Calculated properties

According to ωB97M-V//ωB97X-D3(BJ), the gas-phase oxidative addition Ir(C2H4)Cp + H2O → IrH(C2H4)Cp(OH) (remark: this method missed its lab check on transition metals' reaction enthalpies) has a reaction enthalpy at 298 K of -82.5 kJ/mol, a Gibbs energy of reaction at 100 °C and 1 bar of -24.7 kJ/mol, a Gibbs energy of reaction at 200 °C and 1 bar of -9.4 kJ/mol, a Gibbs energy of reaction at 300 °C and 1 bar of 5.8 kJ/mol and a Gibbs energy of reaction at 400 °C and 1 bar of 20.8 kJ/mol.
At the RPBE//PBE0-D3(BJ) level, the gas-phase reaction HiPr-amd → CH3CH(CH3)NHC(CH3)NH + CH3CHCH2 (HiPr-amd: N,N'-diisopropylacetamidine) (remark: not checked against measurements) shows a reaction enthalpy at 298 K of 34.8 kJ/mol.
At the r²SCAN+rVV10//PBE0-D3(BJ) level, the gas-phase reaction BHF2 → BF2 + H (remark: not checked against measurements) shows a reaction enthalpy at 298 K of 430.9 kJ/mol.
According to ωB97M(2)//PBE0-D3(BJ), the gas-phase reaction ZnMe2 + NH3 → ZnMe(NH2) + CH4 (remark: not checked against measurements) has a reaction enthalpy at 298 K of -37.8 kJ/mol.
According to PW6B95-D3(BJ)//ωB97X-D3(BJ), ScCl₃ + Si₂H₆ → ScHCl₂ + SiH₃SiH₂Cl (gas-phase ligand exchange) (remark: not checked against measurements) has a reaction enthalpy at 298 K of 136.7 kJ/mol.
According to r²SCAN-D4//PBE0-D3(BJ), the gas-phase reaction TaCl4(NEt2) → TaHCl4 + EtN=CHMe (remark: not checked against measurements) has a reaction enthalpy at 298 K of 193.6 kJ/mol.
According to ωB97M(2)//PBE0-D3(BJ), the gas-phase reaction GaCl2(NEtMe) → GaCl2(NHMe) + C2H4 (remark: not checked against measurements) has a reaction enthalpy at 298 K of 82.8 kJ/mol.
At the PBE0-D3(BJ) level, the gas-phase reaction AlH2(MeCp) → AlH2 + MeCp (remark: not checked against measurements) shows a reaction enthalpy at 298 K of 327.4 kJ/mol and a reaction entropy at 298 K and 1 bar of 178 J/(mol K).
At the ωB97M-V//ωB97X-D3(BJ) level, the reaction GeCl₄(g) + SiH₂Cl₂(g) → GeCl₃SiHCl₂(g) + HCl(g) (remark: not checked against measurements) shows a reaction enthalpy at 298 K of 46.8 kJ/mol, a Gibbs energy of reaction at 100 °C and 1 bar of 47.6 kJ/mol, a Gibbs energy of reaction at 200 °C and 1 bar of 48.7 kJ/mol, a Gibbs energy of reaction at 300 °C and 1 bar of 49.9 kJ/mol and a Gibbs energy of reaction at 400 °C and 1 bar of 51.1 kJ/mol.
According to PBE0-D3(BJ), the gas-phase reaction InH2I → InH + HI (remark: not checked against measurements) has a reaction enthalpy at 298 K of 154.5 kJ/mol and a reaction entropy at 298 K and 1 bar of 119 J/(mol K).
According to CCSD(T)//PBE0-D3(BJ), the gas-phase reaction Pt(MeCp)Me3 + H2 → Pt(MeCp)HMe2 + CH4 (remark: not checked against measurements) has a reaction enthalpy at 298 K of -66.7 kJ/mol.
At the PBE0-D3(BJ) level, the gas-phase reaction BCl2(NHiPr) → BCl2(NH2) + propene (remark: not checked against measurements) shows a reaction enthalpy at 298 K of 85.6 kJ/mol and a reaction entropy at 298 K and 1 bar of 171 J/(mol K).
At the PBE0-D3(BJ) level, the gas-phase reaction Al(CH3)ClF → AlF + CH3Cl (remark: not checked against measurements) shows a reaction enthalpy at 298 K of 285.4 kJ/mol and a reaction entropy at 298 K and 1 bar of 118 J/(mol K).
At the PW6B95-D3(BJ)//ωB97X-D3(BJ) level, the insertion RuOF₄(g) + SiH₂(g) → RuO(SiH₂F)F₃(g) (remark: the same calculation in ωB97M-V missed its lab check on transition metals' reaction enthalpies; a species has a lower, rearranged form) shows a reaction enthalpy at 298 K of -455.1 kJ/mol.
According to RPBE//PBE0-D3(BJ), the gas-phase reaction AlH2(iPr-amd) → AlH2 + iPr-amd (iPr-amd: N,N'-diisopropylacetamidinate) (remark: not checked against measurements) has a reaction enthalpy at 298 K of 433.4 kJ/mol.
At the ωB97M(2)//PBE0-D3(BJ) level, the gas-phase reaction MoCpH(CO)3 + NH3 → MoH(NH2)(CO)3 + CpH (remark: not checked against measurements) shows a reaction enthalpy at 298 K of 257.1 kJ/mol.
According to r²SCAN-D4//PBE0-D3(BJ), the gas-phase reaction Ag(NEt2) → AgH + EtN=CHMe (remark: not checked against measurements) has a reaction enthalpy at 298 K of 37.1 kJ/mol.
At the PW6B95-D3(BJ)//ωB97X-D3(BJ) (ωB97X-V for some structures) level, the gas-phase oxidative addition MoCp(CO)(NO) + H2 → MoH2Cp(CO)(NO) (remark: the same calculation in ωB97M-V missed its lab check on transition metals' reaction enthalpies; a species has a lower, rearranged form; a species is a high-lying quintet, not what would really form) shows a reaction enthalpy at 298 K of 201.2 kJ/mol.
At the PW6B95-D3(BJ)//ωB97X-D3(BJ) level, RhCl₃ + AlH(CH₃)₂ → RhHCl₂ + Al(CH₃)₂Cl (gas-phase ligand exchange) (remark: not checked against measurements; a ground state's spin is unsure) shows a reaction enthalpy at 298 K of -188.7 kJ/mol.
According to PBE0-D3(BJ)//ωB97X-D3(BJ), the gas-phase protolysis CoCl2 + N2H4 → Co(NH2NH)Cl + HCl (remark: the same calculation in ωB97M-V missed its lab check on transition metals' reaction enthalpies) has a reaction enthalpy at 298 K of 67.1 kJ/mol.
At the PBE0-D3(BJ) level, the gas-phase reaction TiCp2Cl2 + HF → TiCp2FCl + HCl (remark: not checked against measurements) shows a reaction enthalpy at 298 K of -5.3 kJ/mol and a reaction entropy at 298 K and 1 bar of 11 J/(mol K).
At the r²SCAN-D4//ωB97X-D3(BJ) level, the gas-phase reaction WCl5 + Si(O)(OSiH3)2 → W(OSiCl(OSiH3)2)Cl4 (second reactant: a molecular model of a silanone, which is an Si=O; surface modeled: silica) (remark: not checked against measurements; strong spin-orbit coupling is left out) shows a reaction enthalpy at 298 K of -316.9 kJ/mol.
According to r²SCAN-D4//ωB97X-D3(BJ), the gas-phase abstraction pathway from GaF₃ + H to GaF₂ + HF has a reaction enthalpy at 298 K of -53.9 kJ/mol.
At the ωB97M(2)//PBE0-D3(BJ) level, the gas-phase reaction ZnMe(NHEt) → ZnMe(NH2) + C2H4 (remark: not checked against measurements) shows a reaction enthalpy at 298 K of 62.9 kJ/mol.